Simulation summary

Q: What does optB88-vdW on rev-vdW-DF2 geometries give for an ordered monolayer of the alcohol C10H5F17O (R-OH → RO* + ½ H2, R = 1H,1H,2H,2H-perfluorodecyl) on clean Cu(111) (2-molecule cell, 3.64 molecules/nm²) (remark: not checked against measurements)?
A: The reaction energy per molecule relative to the uncoated surface and gas-phase molecules (negative = favorable) is -1.39 eV.

Task: estimate the optB88-vdW on rev-vdW-DF2 geometries result for an ordered monolayer of the carboxylic acid C13H23F3O2 (R-COOH → RCOO* + H*, R = 12,12,12-trifluorododecyl, H* on a surface anion) on wurtzite ZnO, clean (101̄0) surface (1-molecule cell, 2.98 molecules/nm²) (remark: not checked against measurements).
Answer: reaction energy per molecule relative to the uncoated surface and gas-phase molecules (negative = favorable) -3.78 eV

Task: estimate the rev-vdW-DF2 result for an ordered monolayer of the alkyne C12H5F17 (R-C≡CH → RCC* + ½ H2, R = 1H,1H,2H,2H-perfluorodecyl) on uncoated RuAl(110) substrate (2-molecule cell, 3.19 molecules/nm²) (remark: not checked against measurements; r2SCAN+rVV10's magnetism here may be an artefact).
Answer: reaction energy per molecule relative to the uncoated surface and gas-phase molecules (negative = favorable) -2.86 eV, area-normalized reaction energy with respect to the uncoated substrate and the vapor (negative values favorable) -9.1 eV/nm² and work function of the bare surface 4.95 eV

Q: What does optB88-vdW on rev-vdW-DF2 geometries give for an ordered monolayer of the phosphonic acid C6H6F9O3P (R-PO(OH)2 → RPO3H* + ½ H2, R = 1H,1H,2H,2H-perfluorohexyl) on bare Co(0001) (3.81 molecules per nm², 2 per cell) (remark: not checked against measurements)?
A: The reaction energy per molecule relative to the uncoated surface and gas-phase molecules (negative = favorable) is -2.54 eV.